Task: estimate the HISS result for a pair made of H in an interstitial position and a N-on-O substitution (H_i–N_O) in m-hafnium oxide (O site surrounded by 4 Hf atoms averaging 2.20 Å away, m_tot(q = -1) = 1 μB, m_tot(q = -2) = 0 μB, q = -1 not in its ground-state configuration) (remark: one charge is never the lowest (negative U); the pair isn't bound at some charges).
Answer: mass-weighted displacement ΔQ between charge states -1 and -2 3.68 amu^½ Å and max. atomic displacement, -1/-2 0.62 Å

Q: What does DD-r²SCAN give for Fe in an interstitial position (Fe_i) in beta-silicon nitride in P6_3/m (total magnetization (μB): 4 for q = +2, 3 for q = +1)?
A: The mass-weighted displacement ΔQ between charge states +2 and +1 is 0.78 amu^½ Å and the max. atomic displacement, +2/+1 is 0.06 Å.

Q: What does r2SCAN give for a pair made of Pt on a lattice site and Ga on a lattice site (PtSi–GaSi) in diamond cubic silicon (total magnetization (μB): 0 for q = +1, 1 for q = 0)?
A: The mass-weighted displacement ΔQ between charge states +1 and 0 is 2.24 amu^½ Å and the max. atomic displacement, +1/0 is 0.12 Å.